With DFT (r2SCAN), we obtain for an O atom (bonded to 2 Ga and 2 Zn; 3.68 Å from the defect) at an O vacancy (charge 0; the missing O was bonded to 2 Ga and 2 Zn; nearest metals Ga at 1.3 Å, Zn at 1.8 Å, Zn at 2.0 Å, Ga at 2.4 Å and Ga at 3.2 Å) in amorphous In-Ga-Zn-O (In:Ga:Zn = 1:2:1) (remark: not checked against measurements; a learned potential made the glass; includes a lasting rearrangement of the glass; with the core hole its sign may differ) an O 1s BE shift (initial state only) vs. mean O BE of the defect-free film of 0.47 eV and a defect-induced initial-state shift in the O 1s binding energy of the same atom of -0.09 eV.
Calculations on an O atom (bonded to 2 In and 1 Ga; 3.08 Å from the defect) at an O vacancy (charge +2; the missing O was bonded to 2 In and 1 Ga; nearest metals Ga at 2.6 Å, In at 2.6 Å, In at 2.8 Å, In at 3.2 Å and In at 3.4 Å) in amorphous In-Ga oxide (In:Ga = 2:1) with DFT (r2SCAN) (remark: not checked against measurements; a learned potential made the glass; includes a lasting rearrangement of the glass; without the cell's charged background, about 0.2 eV higher per unit of positive charge; with the core hole its sign may differ) yield an O 1s BE shift (initial state only) vs. mean O BE of the defect-free film of 0.01 eV and a defect-induced initial-state shift in the O 1s binding energy of the same atom of 0.36 eV.
Calculations on an O atom (bonded to 2 Ga and 1 Zn; 2.52 Å from the defect) at an O vacancy holding two H (charge +2; as one H on metal and a hydroxyl; the missing O was bonded to 2 Ga and 1 Zn; nearest metals Ga at 1.9 Å, Ga at 1.9 Å, Ga at 2.9 Å, Zn at 3.0 Å and Zn at 3.3 Å) in amorphous Ga-Zn-O with Ga:Zn = 1:2 with DFT (r2SCAN) (remark: not checked against measurements; a learned potential made the glass; without the cell's charged background, about 0.2 eV higher per unit of positive charge; with the core hole its sign may differ) yield an O 1s BE shift (initial state only) vs. mean O BE of the defect-free film of -0.06 eV and a defect-induced initial-state shift in the O 1s binding energy of the same atom of 0.01 eV.
Calculations on an O atom (bonded to 1 In and 2 Zn; to 1 In and 3 Zn without the defect; 3.58 Å from the defect) at interstitial H (charge +1; as a hydroxyl; nearest metals In at 2.6 Å, In at 2.7 Å, In at 3.0 Å, In at 3.1 Å and In at 3.1 Å) in amorphous In-Zn-O with In:Zn = 2:1 with DFT (r2SCAN) (remark: not checked against measurements; a learned potential made the glass; includes a lasting rearrangement of the glass; without the cell's charged background, about 0.2 eV higher per unit of positive charge; with the core hole its sign may differ) yield an O 1s BE shift (initial state only) vs. mean O BE of the defect-free film of 0.08 eV and a defect-induced initial-state shift in the O 1s binding energy of the same atom of -0.09 eV.
With DFT (r2SCAN), we obtain for an O atom (bonded to 2 In and 1 Zn; 3.34 Å from the defect) at an O vacancy (charge +2; the missing O was bonded to 2 In and 1 Zn; nearest metals In at 2.3 Å, Zn at 2.4 Å, In at 2.6 Å, Zn at 2.9 Å and In at 3.1 Å) in amorphous In-Ga-Zn oxide (In:Ga:Zn = 4:1:1) (remark: not checked against measurements; a learned potential made the glass; without the cell's charged background, about 0.2 eV higher per unit of positive charge; with the core hole its sign may differ) an O 1s BE shift (initial state only) vs. mean O BE of the defect-free film of 0.28 eV and a defect-induced initial-state shift in the O 1s binding energy of the same atom of 0.30 eV.
Calculations on an O atom (bonded to 1 In, 1 Ga and 2 Zn; 2.69 Å from the defect) at an O vacancy with one H 3.9 Å away (charge -1; as H on metal; the missing O was bonded to 2 In and 1 Ga; the metals nearest to the vacant site are In at 1.6 Å, In at 2.0 Å, In at 2.9 Å, In at 3.5 Å and Ga at 3.5 Å) in amorphous InGaZnO4 of low density (5.24 g/cm³) with DFT (r2SCAN) (remark: not checked against measurements; a learned potential made the glass; metals trap two of the electrons, and in HSE06 such forms are almost never as stable as charge +1; without the cell's charged background, about 0.2 eV higher per unit of positive charge; with the core hole its sign may differ) yield an O 1s BE shift (initial state only) vs. mean O BE of the defect-free film of 0.19 eV and a defect-induced initial-state shift in the O 1s binding energy of the same atom of 0.19 eV.
With DFT (r2SCAN), we obtain for an O atom (bonded to 2 In and 2 Zn; 3.86 Å from the defect) at an O vacancy holding two H (charge 0; as two H on metals; the missing O was bonded to 3 In and 1 Zn; nearest metals Zn at 1.9 Å, In at 2.1 Å, In at 2.2 Å, In at 2.8 Å and In at 3.0 Å) in amorphous In-Zn-O with In:Zn = 1:1 (remark: not checked against measurements; a learned potential made the glass; with the core hole its sign may differ) an O 1s BE shift (initial state only) vs. mean O BE of the defect-free film of -0.42 eV and a defect-induced initial-state shift in the O 1s binding energy of the same atom of -0.03 eV.
With DFT (r2SCAN), we obtain for an O atom (bonded to 3 Ga; to 1 In and 3 Ga without the defect; 3.11 Å from the defect) at an O vacancy holding one H (charge -1; as H on metal; the missing O was bonded to 2 In, 1 Ga and 1 Zn; nearest metals In at 1.7 Å, Zn at 2.2 Å, Ga at 2.3 Å, In at 3.1 Å and Ga at 3.4 Å) in amorphous In-Ga-Zn oxide (In:Ga:Zn = 2:3:1) (remark: not checked against measurements; a learned potential made the glass; it may ionize in a larger cell; metals trap two of the electrons, and in HSE06 such forms are almost never as stable as charge +1; without the cell's charged background, about 0.2 eV higher per unit of positive charge; with the core hole its sign may differ) an O 1s BE shift (initial state only) vs. mean O BE of the defect-free film of 0.71 eV and a defect-induced initial-state shift in the O 1s binding energy of the same atom of -0.09 eV.
Calculations on an O atom (bonded to 3 Ga; to 3 Ga and 1 Zn without the defect; 2.89 Å from the defect) at an O vacancy (charge 0; the missing O was bonded to 3 Ga; nearest metals Ga at 1.6 Å, Ga at 1.7 Å, Ga at 2.1 Å, Zn at 2.8 Å and Ga at 3.0 Å) in amorphous Ga-Zn-O with Ga:Zn = 5:1 with DFT (r2SCAN) (remark: not checked against measurements; a learned potential made the glass; with the core hole its sign may differ) yield an O 1s BE shift (initial state only) vs. mean O BE of the defect-free film of 0.36 eV and a defect-induced initial-state shift in the O 1s binding energy of the same atom of -0.37 eV.
Calculations on an O atom (neighbours Zn at 1.95 Å (which has 4 O), In at 2.12 Å (6 O), In at 2.14 Å (5 O), In at 2.29 Å (6 O)) in amorphous In-Ga-Zn-O (In:Ga:Zn = 1:1:2) (melt-quench model no. 7, without defects) with DFT (r2SCAN) (remark: not checked against measurements; a learned potential made the glass) yield an O 1s BE shift (initial state only) vs. mean O BE of the defect-free film of -0.12 eV.
Calculations on an O atom (bonded to 2 In and 1 Ga; 2.54 Å from the defect) at an O vacancy (charge +2; the missing O was bonded to 3 In; nearest metals In at 2.7 Å, In at 2.7 Å, Ga at 2.8 Å, In at 2.9 Å and In at 3.2 Å) in amorphous In-Ga-O with In:Ga = 1:1 with DFT (r2SCAN) (remark: not checked against measurements; a learned potential made the glass; without the cell's charged background, about 0.2 eV higher per unit of positive charge; with the core hole its sign may differ) yield an O 1s BE shift (initial state only) vs. mean O BE of the defect-free film of -0.23 eV and a defect-induced initial-state shift in the O 1s binding energy of the same atom of 0.05 eV.
With DFT (r2SCAN), we obtain for an O atom (bonded to 1 Ga and 3 Zn; 3.34 Å from the defect) at an O vacancy (charge 0; the missing O was bonded to 4 Zn; nearest metals Zn at 1.6 Å, Zn at 1.8 Å, Zn at 1.8 Å, Zn at 2.9 Å and Zn at 3.1 Å) in amorphous In-Ga-Zn-O (In:Ga:Zn = 1:3:6) (remark: not checked against measurements; a learned potential made the glass; with the core hole its sign may differ) an O 1s BE shift (initial state only) vs. mean O BE of the defect-free film of 0.62 eV and a defect-induced initial-state shift in the O 1s binding energy of the same atom of -0.12 eV.